DFT results

- Lu12AsPS8 (Amm2): PBEsol (remark: doubtful: the cell and its end members may not have kept one structure) mixing energy relative to Lu6AsS4 and Lu6PS4 in the Cmcm structure 0.269 meV atom⁻¹
- TiTaSi, (100) film, about 11 Å thick (on the ordered crystal's own axes), with Hf for the outermost Ti: rev-vdW-DF2 DOS within ~0.2 eV of EF 0.764 states/eV per atom
- TiZrHf2O8 (C2/m): PBEsol unit cell dimension a 9.506 angstrom, cell length b 6.318 angstrom, cell parameter along the c axis 4.785 angstrom
- Ga4Au2YCa (Amm2), Zr incorporated on the Ca sublattice, 1/4 substitution: r2SCAN+SOC (remark: doubtful: it includes the strain energy of another functional's geometry) ΔE_sub 0.72 eV
- YAuSi (P63mc): MVS DOS within ~0.2 eV of EF 0.389 states/eV per atom
- Zn2Cd4S3Te3 (P1), Bi incorporated on the Cd sublattice (site 3 of 4), 1/8 substitution: r2SCAN ΔE_sub 2.26 eV
- Ba2Rh (P-3m1), (11-20) surface, 8.8 Å film: HISS (remark: doubtful) DOS within ~0.2 eV of EF 0.750 states/eV per atom
- GaGeSb (R-3m), neutral H at an interstitial site, 24-atom simulation cell, with respect to the elemental phases: HSE06 (remark: doubtful: it includes the strain energy of another functional's geometry) defect formation energy 1.38 eV
- SrClBr (P4/nmm), neutral vacancy on the Cl sublattice, calculated in a cell of 24 atoms: vdW-DF2 (remark: doubtful: a missing or small moment may come from starting with too little spin, or none) net μ_spin per cell 0.000 μ_B, maximum local spin moment 0.000 μ_B
- Co4Ir5 (I4/mmm), (110) surface, film 11.0 angstroms in thickness: r2SCAN+rVV10 (remark: not the ground state) work function 5.00 eV
- Cd4Hg3ZnS8 (Pm), neutral S vacancy (site 7 of 8), 32-atom cell: PBEsol theoretical largest eigenvalue gap in the neighborhood of the Fermi level 1.044 eV, theoretical occupied-unoccupied gap 1.044 eV
- W2NdKO8 (C2/m), neutral vacancy on the W sublattice (4-fold site), calculated in a cell of 24 atoms: vdW-DF-cx+U+SOC net μ_spin per cell 5.907 μ_B, maximum local spin moment 2.797 μ_B, maximum on-site orbital magnetic moment (absolute value) 1.693 μ_B